DFT results

| Crystal | Case | Theory | Remark | Result |
|---|---|---|---|---|
| clean rutile SnO2(110) | ordered monolayer of the phosphonic acid C6H2F5O3P (R-PO(OH)2 → RPO3H* + H*, R = pentafluorophenyl, H* on a surface anion), 2.33 molecules/nm², 1 per cell | r2SCAN+rVV10 on rev-vdW-DF2 geometries | not checked against measurements; sensitive to the slab's thickness; protons moved, so the layer isn't quite the equation's product | energy change per molecule on reaction of the gas with the uncoated surface (negative if energy is released) -4.57 eV |
| clean Pt(111) | ordered monolayer of the alkyne C20H38 (R-C≡CH → RCC* + ½ H2, R = octadecyl), 3.75 molecules/nm², 1 per cell | r2SCAN+rVV10 on rev-vdW-DF2 geometries | not checked against measurements | energy change per molecule on reaction of the gas with the uncoated surface (negative if energy is released) -3.02 eV; φ (uncoated substrate) 5.84 eV |
| bare wurtzite ZnO(10-10) | ordered monolayer of the carboxylic acid C7H5F9O2 (R-COOH → RCOO* + H*, R = 1H,1H,2H,2H-perfluorohexyl, H* on a surface anion), 2.98 molecules per nm², 1 per cell | optB88-vdW on rev-vdW-DF2 geometries | not checked against measurements | energy change per molecule on reaction of the gas with the uncoated surface (negative if energy is released) -3.22 eV |
| clean Re(0001) | ordered monolayer of the phosphonic acid C4H11O3P (R-PO(OH)2 → RPO3H* + ½ H2, R = butyl), 4.36 molecules/nm², 2 per cell | r2SCAN+rVV10 on rev-vdW-DF2 geometries | not checked against measurements | energy change per molecule on reaction of the gas with the uncoated surface (negative if energy is released) -2.79 eV; φ (uncoated substrate) 5.17 eV |
| adsorbate-free RuAl(110) | ordered monolayer of the thiol C8H18S (R-SH → RS* + ½ H2, R = octyl), 3.99 molecules/nm², 1 per cell | r2SCAN+rVV10 on rev-vdW-DF2 geometries | not checked against measurements; r2SCAN+rVV10's magnetism here may be an artefact | energy change per molecule on reaction of the gas with the uncoated surface (negative if energy is released) -2.89 eV; φ (uncoated substrate) 4.81 eV |
| bare W(110) | ordered monolayer of the carboxylic acid C12H22O2 (R-COOH → RCOO* + ½ H2, R = undec-10-enyl), 3.54 molecules per nm², 1 per cell | BEEF-vdW on rev-vdW-DF2 geometries | not checked against measurements; a carboxylate has bent over, and binds through its carbon too | energy change per molecule on reaction of the gas with the uncoated surface (negative if energy is released) -2.36 eV |
| Ge(111), with one H on each top Ge atom | ordered monolayer of the alkyne C20H38 (Ge-H* + R-C≡CH → Ge-CH=CHR*, R = octadecyl), 4.81 molecules per nm², 2 per cell | rev-vdW-DF2 | not checked against measurements | energy change per molecule on reaction of the gas with the uncoated surface (negative if energy is released) -3.47 eV; ΔE_rxn per unit area (vs uncoated surface + gas, negative if exothermic) -16.7 eV/nm² |
| bare TiN(100) | ordered monolayer of the carboxylic acid C12H25NO2 (R-COOH → RCOO* + ½ H2, R = 11-aminoundecyl), 3.2 molecules per nm², 2 per cell | r2SCAN+rVV10 on rev-vdW-DF2 geometries | not checked against measurements | energy change per molecule on reaction of the gas with the uncoated surface (negative if energy is released) -3.44 eV; φ (uncoated substrate) 2.79 eV |